DFT results

Ta₃V₃SiGe₂ (space group #189) / BLYP (remark: doubtful: it includes the strain energy of another functional's geometry) / energy of formation: -0.21 eV per atom
LiSrZnF₆ (space group #149), Liᵢ⁰ defect, 27-atom cell, from the pure elements / PBEsol / defect formation energy: -5.75 eV
Li₅AlS₄ (space group #11), Al_S⁰ defect (site 2 of 3), 40-atom cell, from the pure elements / HSE06 (remark: doubtful: it includes the strain energy of another functional's geometry) / defect formation energy: 6.13 eV
SrCrO4 (space group I41/a) / r2SCAN / hole mass (harmonic mean over directions): 2.983 m_e
Pt₂Si₃ (space group #194), Re_Si defect (4-fold site), 1 in 18 / PBEsol / density of states within about 0.4 eV of the Fermi level: 0.354 states/eV per atom
B₃PAsSb (space group #8), (010) surface, 6.8 Å film / PBEsol+D3(BJ) / ionization potential: 5.23 eV
SrZrGeO5 (space group C2/c), neutral Sr vacancy, 32-atom cell / CAM-B3LYP / computed gap between filled and empty levels: 5.157 eV / net spin moment of the cell: 2 μB / largest spin moment on one atom: 0.614 μB
Y2Pd2In (space group P4/mbm), Li substituting for Pd, 1 in 12 / optPBE-vdW / density of states within about 0.4 eV of the Fermi level: 0.631 states/eV per atom
Fe₂AgS₃, (001) film, about 11 Å thick, with Se for the outermost S / PBEsol (remark: doubtful) / density of states within about 0.2 eV of the Fermi level: 0.704 states/eV per atom / spin polarisation near the Fermi level: -0.35 % / largest spin moment on one atom: 2.276 μB
Ti2Rh (space group I4/mmm), (110) surface, 10.7 Å film / r2SCAN+D3(BJ)-ATM / density of states within about 0.2 eV of the Fermi level: 0.938 states/eV per atom
TiMoWO₉ (space group #99) / PBEsol / volume: 14.0 Å³ per atom
HfCoSi₂ (space group #63), (001) surface, 5.8 Å film / HSEsol / density of states within about 0.2 eV of the Fermi level: 0.379 states/eV per atom
TiPdGe (space group #186), (112̄0) surface, 8.4 Å film / v2-sregTM / work function: 4.42 eV
TaZrS₄ (space group #10), Sb_S defect (next to 2 Ta and 1 Zr), 1 in 16 / rVV10 (remark: doubtful: the average over energy may be far from the value at the Fermi level itself, and can even change the other way) / density of states within about 0.4 eV of the Fermi level: 0.368 states/eV per atom
Ca₂Ta₂₅C₂₇ (space group #166), far pair / HSE06 / density of states within about 0.4 eV of the Fermi level: 0.246 states/eV per atom
MoVC₂ (space group #164), (101̄0) surface, 9.9 Å film / r2SCAN / work function: 4.59 eV